{"compound": "single Cs atom on freestanding 1H-WS2 monolayer with one S vacancy in the top S layer", "method": "RPBE on r2SCAN+rVV10 geometries", "remark": "the same calculation in r2SCAN+rVV10 missed its lab check", "binding energy at the global-minimum site with respect to the free atom, positive if bound [eV]": 2.02, "relative energy of the permeation transition state (reference: isolated atom) [eV]": 11.67, "relative energy of the deepest site (zero: adatom on pristine sheet) [eV]": -1.13, "E_TS for penetration vs. adatom on the pristine sheet [eV]": 12.56}
{"compound": "HCl on the P-dimer-terminated InP(100)-(2×2) surface with one H on each dimer", "system": "intact molecule, surface coverage 0.72 nm^-2", "method": "r2SCAN+rVV10", "remark": "not checked against measurements", "adsorption energy, negative when adsorption is favourable [eV]": -0.41}
{"compound": "non-crystalline Ta2O5 with 4.7 surface OH groups per square nanometer", "system": "reaction O-H* + MoO2Cl2 → O-MoO2Cl* + HCl, 1.27 nm² supercell, gas pressure 10 Pa", "method": "transition-state theory on r2SCAN+rVV10", "remark": "this method missed its lab check on sticking probabilities; a higher saddle may lie on the way; a lower path may exist; a proton moves first, over the path's highest saddle; includes a surface proton's move; one patch of a glass that a learned potential made; other bonds change too; the slab has a lower form; with estimated vibrations", "Arrhenius E_a of the reaction from the adsorbed state at 250 °C [eV]": 0.44, "log10(A / s⁻¹) for the reaction from the adsorbed state at 250 °C": 12.9, "lg(k/s⁻¹) for the reaction starting from the adsorbed state, 250 °C": 8.6}
{"compound": "Al-terminated RuAl(100) with one Al atom in the surface plane replaced by N", "system": "N shifts off the site during geometry optimization", "method": "rev-vdW-DF2", "perpendicular height of nitrogen measured from the outermost atoms of the clean surface [Å]": -1.04, "N displacement from the ideal lattice site [Å]": 1.04, "distance between N and the closest Al atom [Å]": 1.98, "distance between N and the closest Ru atom [Å]": 2.03, "partial charge on N from Bader analysis [e]": -1.22, "Δr_max (host atoms) [Å]": 0.21}